First-principles data

crystal  case  theory  remark  bond length O-N [Å]  height above the adsorbate-free surface's top heavy atom [Å]
Si(100)-(2×1), with one H on each dimer atom  O atom (in NO; bonded to N) of reacted NO (inserted into a surface Si-Si bond), coverage 0.85 per nm²  r2SCAN+rVV10  other products may be lower  1.31  1.7